crystal	symmetry	case	functional	remark	result
hexagonal WC	P-6m2	+1.5% biaxial strain in the (11-20) plane	r2SCAN+SOC	-	density of states N(E) averaged over approximately E_F ± 0.2 eV 0.123 states/eV per atom; strain energy 13.30 meV/atom; average in-plane stress (σ_xx + σ_yy)/2 (tensile > 0) 13.36 GPa
NiAs-type TiTe	P63/mmc	at 1.5 GPa	optB86b-vdW	-	density of states N(E) averaged over approximately E_F ± 0.2 eV 0.674 states/eV per atom; mean magnitude of the group velocity on the Fermi surface 2.076 10⁵ m/s
hexagonal Mo4AuGeC2	P-6m2	-	rMS-RPBEl	-	density of states N(E) averaged over approximately E_F ± 0.2 eV 0.561 states/eV per atom
tetragonal WIr2Co	P4/mmm	-	SG4	-	density of states N(E) averaged over approximately E_F ± 0.2 eV 0.847 states/eV per atom; mean magnitude of the group velocity on the Fermi surface 3.386 10⁵ m/s; E − E(Cmcm) 82.89 meV/atom
rhombohedral MnFe3Si4	R3	+1.6% biaxial strain in the (0001) plane, other dimensions held	GGA-PBEsol	-	density of states N(E) averaged over approximately E_F ± 0.2 eV 0.811 states/eV per atom; near-E_F spin polarization -22.17 %; average in-plane stress (σ_xx + σ_yy)/2 (tensile > 0) 8.456 GPa
V3In	P4/mmm	on the lattice of Nb3In	rev-vdW-DF2	-	density of states N(E) averaged over approximately E_F ± 0.2 eV 1.454 states/eV per atom; mean magnitude of the group velocity on the Fermi surface 1.664 10⁵ m/s
IrCo8	I4/mmm	-	SOGGA	-	density of states N(E) averaged over approximately E_F ± 0.2 eV 1.290 states/eV per atom; near-E_F spin polarization -45.67 %; largest single-site spin moment (m_max) 1.610 μB
tetragonal UNiBi2	P4/nmm	-	HSE	not the ground state	density of states N(E) averaged over approximately E_F ± 0.2 eV 0.456 states/eV per atom; near-E_F spin polarization 29.42 %; largest single-site spin moment (m_max) 2.409 μB
tetragonal Y2ZrIr3	P4/mmm	+2% biaxial strain in the (001) plane	r²SCAN	doubtful	density of states N(E) averaged over approximately E_F ± 0.2 eV 0.593 states/eV per atom; strain energy 11.82 meV/atom
rhombohedral Te3As4	R-3m	-	optB88-vdW	doubtful: the average over energy may be far from the value at the Fermi level itself, and can even change the other way	density of states N(E) averaged over approximately E_F ± 0.2 eV 0.094 states/eV per atom
tetragonal UIn	P4/mmm	-	LDA	-	density of states N(E) averaged over approximately E_F ± 0.2 eV 2.096 states/eV per atom; mean magnitude of the group velocity on the Fermi surface 2.008 10⁵ m/s; near-E_F spin polarization 33.84 %
tetragonal Ba2FePbN6	P4/mmm	-	GGA-PBEsol	-	density of states N(E) averaged over approximately E_F ± 0.2 eV 0.523 states/eV per atom; near-E_F spin polarization -12.05 %; largest single-site spin moment (m_max) 1.271 μB
trigonal SrCu2GeSb2	P-3m1	-2% biaxial strain in the (0001) plane	r2SCAN+SOC	-	density of states N(E) averaged over approximately E_F ± 0.2 eV 0.102 states/eV per atom; strain energy 5.591 meV/atom; average in-plane stress (σ_xx + σ_yy)/2 (tensile > 0) -1.825 GPa
tetragonal Co2RuNi2Al5	P4mm	-1.5% uniaxial strain along [001]	N12	-	density of states N(E) averaged over approximately E_F ± 0.2 eV 0.467 states/eV per atom; near-E_F spin polarization 6.03 %; largest single-site spin moment (m_max) 0.276 μB; strain energy 1.279 meV/atom; σ (uniaxial, tension positive) -3.664 GPa
tetragonal Mn2IrNi3Ga2	P-4m2	-	BLYP	-	density of states N(E) averaged over approximately E_F ± 0.2 eV 0.525 states/eV per atom; near-E_F spin polarization -14.29 %; largest single-site spin moment (m_max) 3.419 μB
monoclinic LuAg5	C2/m	-	HSE	-	density of states N(E) averaged over approximately E_F ± 0.2 eV 0.337 states/eV per atom; arithmetic mean of the Voigt and Reuss shear moduli 23.50 GPa; polycrystalline Young's modulus (Hill) 64.21 GPa; ν_H 0.366; polycrystalline longitudinal elastic wave velocity v_l 3.285 km s⁻¹; polycrystalline transverse sound velocity 1.510 km s⁻¹
orthorhombic perovskite SrMoO3	Imma	+2.25% shear strain between [100] and [001]	r2SCAN+SOC	doubtful	density of states N(E) averaged over approximately E_F ± 0.2 eV 0.411 states/eV per atom
tetragonal TaMnPd6	P4/mmm	at 10 GPa	r²SCAN	-	density of states N(E) averaged over approximately E_F ± 0.2 eV 0.281 states/eV per atom; near-E_F spin polarization 19.60 %; arithmetic mean of the Voigt and Reuss shear moduli 101.8 GPa; polycrystalline Young's modulus (Hill) 267.5 GPa; elastic stiffness c11 332.0 GPa; elastic stiffness c12 198.2 GPa
orthorhombic Pt5ZnAl2	Cmmm	-	TASK	-	density of states N(E) averaged over approximately E_F ± 0.2 eV 0.153 states/eV per atom
Ba2SrScO6	Fm-3m	at 2 GPa	r2SCAN+rVV10	-	density of states N(E) averaged over approximately E_F ± 0.2 eV 1.544 states/eV per atom
Hf3Mo2C2N3	R3m	on the lattice of Hf3Cr2C2N3	GGA-PBEsol	-	density of states N(E) averaged over approximately E_F ± 0.2 eV 0.437 states/eV per atom
tetragonal InRhCo2C	P4/mmm	on the lattice of MgRhCo2C	GGA-PBEsol	-	density of states N(E) averaged over approximately E_F ± 0.2 eV 0.463 states/eV per atom; largest single-site spin moment (m_max) 0.000 μB
Pt2In3	P-3m1	-3% uniaxial strain along [0001]	r²SCAN	-	density of states N(E) averaged over approximately E_F ± 0.2 eV 0.217 states/eV per atom; σ (uniaxial, tension positive) -4.858 GPa
monoclinic Ni3In2Te2	C2/m	-	HSE	-	density of states N(E) averaged over approximately E_F ± 0.2 eV 0.292 states/eV per atom
tetragonal Pt4Ag3Sn	I4/mmm	-1.2% biaxial strain in the (110) plane	r²SCAN	doubtful: the k-mesh, or the interpolation on it, may be too coarse	density of states N(E) averaged over approximately E_F ± 0.2 eV 0.324 states/eV per atom
Pd5Ni4	Immm	-1% uniaxial strain along [100]	GGA-PBEsol	-	density of states N(E) averaged over approximately E_F ± 0.2 eV 1.606 states/eV per atom; near-E_F spin polarization -74.87 %; largest single-site spin moment (m_max) 0.797 μB; strain energy 0.867 meV/atom; σ (uniaxial, tension positive) -2.128 GPa
tetragonal Ba5In	P4/mmm	+2% uniaxial strain along [100]	v2-sregTM	-	density of states N(E) averaged over approximately E_F ± 0.2 eV 1.587 states/eV per atom
trigonal NbSnPtS6	P3m1	at 1 GPa	TM	-	density of states N(E) averaged over approximately E_F ± 0.2 eV 0.267 states/eV per atom
orthorhombic RuNi5	Amm2	+2.4% biaxial strain in the (010) plane	GGA-PBEsol	-	density of states N(E) averaged over approximately E_F ± 0.2 eV 1.751 states/eV per atom; near-E_F spin polarization -49.54 %; largest single-site spin moment (m_max) 0.774 μB; strain energy 14.84 meV/atom; average in-plane stress (σ_xx + σ_yy)/2 (tensile > 0) 8.989 GPa
monoclinic Ge3SiC2	Cm	at 2.5 GPa	GGA-PBEsol	-	density of states N(E) averaged over approximately E_F ± 0.2 eV 0.119 states/eV per atom
tetragonal Ti2TaMoRh2	P4mm	-	vdW-DF3-opt1	-	density of states N(E) averaged over approximately E_F ± 0.2 eV 0.978 states/eV per atom
trigonal Ag2Cu3In5	P3m1	on the lattice of Ni2Cu3In5	AM05	doubtful	density of states N(E) averaged over approximately E_F ± 0.2 eV 0.324 states/eV per atom